1. SiO<sub>2</sub> on biaxially strained Si<sub>0.5</sub>Ge<sub>0.5</sub>(001) (in-plane lattice constant of Si), Si dangling bond (backed by two Si and one Ge, a centre of the Pb family) near the interface, 0.9 Å into the Si0.5Ge0.5 from interface 1, total charge 0, reaction: Si-Cl + H2O → Si-OH + HCl: HISS (remark: one path at one site in one model; not checked against measurements) forward activation energy 0.71 eV, E<sub>a</sub>,rev 0.27 eV, energy change of the reaction (products minus reactants) 0.43 eV
2. unsaturated bond on a Si atom bonded to three other Si atoms, close to the interface of SiO<sub>2</sub> on Si(001), model 3, 0.8 Å into the Si from interface 2, total charge 0, reaction: Si• + H2O → Si-OH + H: RPBE (remark: one path at one site in one model; the bonds that change differ from those named; the released atom ends up bonded, not free; an end point may not be fully relaxed; the reactants have a lower arrangement; not checked against measurements) forward activation energy 0.89 eV
3. regular Si-O bond near the interface of SiO<sub>2</sub> on 4H-SiC(11-20), 0.2 Å into the 4H-SiC from interface 1, total charge 0, reaction: Si-O + H2 → Si-H + H-O: HISS (remark: one path at one site in one model; not checked against measurements) forward activation energy 3.29 eV, E<sub>a</sub>,rev 1.56 eV, energy change of the reaction (products minus reactants) 1.73 eV